Calculations on AlB2N3 (No. 36) (at p = 4 GPa) with r2SCAN yield a largest B–ligand distance in the first coordination shell of 1.633 angstrom and a volume change of -1.322 %. Calculations on orthorhombic ruthenium diboride (biaxially strained by -1% in the (100) plane) with r2SCAN yield a largest B–ligand distance in the first coordination shell of 1.875 angstrom and an out-of-plane strain ε⊥ for the (100) orientation of 0.765 %. With r2SCAN, we obtain for AlAsBSb (No. 25) (+3% [001] uniaxial strain) a largest B–ligand distance in the first coordination shell of 2.321 angstrom and an average lateral strain of -0.794 %. Calculations on CrB-type VB (Cmcm) with r2SCAN yield a largest B–ligand distance in the first coordination shell of 1.787 angstrom. With HSE06, we obtain for KB3S5 (P1) (-1.2% uniaxial strain along [010]) a largest B–ligand distance in the first coordination shell of 1.950 angstrom and an average lateral strain of 0.418 %. Calculations on As2B3Sb (No. 44) with PBEsol yield a largest B–ligand distance in the first coordination shell of 2.260 angstrom. With r2SCAN, we obtain for B4Nb3 (No. 71) a largest B–ligand distance in the first coordination shell of 1.842 angstrom.